DFT results

With DFT (r2SCAN), we obtain for FeN2Sr2 (space group C2/m) a magnetic moment per atom of 0.00 μB/atom.
Calculations on Cr3NbS8 (space group R-3m) with DFT (r2SCAN) yield a magnetic moment per atom of 0.59 μB/atom.
With OFR2, we obtain for PtTi3 (space group Pm-3n) a magnetic moment per atom of 0.00 μB/atom.
With r²SCAN+rVV10, we obtain for O9Re2V (space group Cmc2_1) a magnetic moment per atom of 0.00 μB/atom.
With r²SCAN+U, we obtain for BaCrF7 (space group P21/c) (remark: the magnetic order is undecided) a magnetic moment per atom of 0.22 μB/atom.
With DFT (r2SCAN), we obtain for GaHf3N2 (space group R3m) a magnetic moment per atom of 0.00 μB/atom.
Calculations on Ba2Cl2FH (space group P4/nmm) with DFT (r2SCAN) yield a magnetic moment per atom of 0.00 μB/atom.
Calculations on B2 titanium monoaluminide with DFT (r2SCAN) yield a magnetic moment per atom of 0.00 μB/atom.
Calculations on Be15Ni2Ti2 (space group R-3m) with DFT (r2SCAN) yield a magnetic moment per atom of 0.00 μB/atom.
With DFT (r2SCAN), we obtain for millerite (nickel sulphide) a magnetic moment per atom of 0.00 μB/atom.
With r²SCAN+U, we obtain for Fe7Li5O12 (space group C2) a magnetic moment per atom of 0.54 μB/atom.
Calculations on Co2Y13 (space group C2/m) with DFT (r2SCAN) yield a magnetic moment per atom of 0.00 μB/atom.
With r²SCAN+rVV10, we obtain for spinel CuInS4Sn (space group Imma) a magnetic moment per atom of 0.00 μB/atom.
Calculations on CuSb2F12 (space group P-1) with r²SCAN+rVV10 (remark: the magnetic order is undecided) yield a magnetic moment per atom of 0.07 μB/atom.
With DFT (r2SCAN), we obtain for Ba3F2Ga2O5 (space group I4/mmm) a magnetic moment per atom of 0.00 μB/atom.
Calculations on NbO6V2 (space group P1) with DFT (r2SCAN) yield a magnetic moment per atom of 0.00 μB/atom.
With r²SCAN+U+rVV10, we obtain for CuMnO4V (space group Cmcm) a magnetic moment per atom of 0.00 μB/atom.
Calculations on FeMg2NdO6 (space group Pc) with DFT (r2SCAN) (remark: 4f moments left out) yield a magnetic moment per atom of 0.00 μB/atom.
With hybrid DFT (HSE06), we obtain for BaCd2O3 (space group Pmmn) a magnetic moment per atom of 0.00 μB/atom.
Calculations on N4ScTi3 (space group C2/m) with DFT (r2SCAN) yield a magnetic moment per atom of 0.00 μB/atom.
With r²SCAN+U, we obtain for Ca2CoTeO6 (space group P21/c) a magnetic moment per atom of 0.00 μB/atom.
With DFT (r2SCAN), we obtain for NbPdTi2 (space group P4/mmm) a magnetic moment per atom of 0.00 μB/atom.
Calculations on Nb5P4Pd4 (space group I4/m) with DFT (r2SCAN) yield a magnetic moment per atom of 0.00 μB/atom.
Calculations on H7Sr4 (space group P-43m) with DFT (r2SCAN) (remark: the magnetic order is undecided) yield a magnetic moment per atom of 0.09 μB/atom.
With DFT (r2SCAN), we obtain for AlCo6La12 (space group Im-3) (remark: the magnetic order is undecided) a magnetic moment per atom of 0.04 μB/atom.
Calculations on Cu2GeHgSe2Te2 (space group C2) with r²SCAN+rVV10 yield a magnetic moment per atom of 0.00 μB/atom.
With r²SCAN+rVV10, we obtain for BiGeTe3 (space group R-3) a magnetic moment per atom of 0.00 μB/atom.
Calculations on Al2O9V4 (space group P-3c1) with hybrid DFT (HSE06) (remark: the magnetic order is undecided) yield a magnetic moment per atom of 0.00 μB/atom.
With DFT (r2SCAN), we obtain for Cs2RbScF6 (space group Fm-3m) a magnetic moment per atom of 0.00 μB/atom.
With DFT (r2SCAN), we obtain for MoTa3W (space group C2/m) a magnetic moment per atom of 0.00 μB/atom.
Calculations on PbTi2O6 (space group C2/m) with DFT (r2SCAN) yield a magnetic moment per atom of 0.00 μB/atom.
Calculations on Ni2Sc6Si (space group P-62m) with DFT (r2SCAN) (remark: the magnetic order is undecided) yield a magnetic moment per atom of 0.15 μB/atom.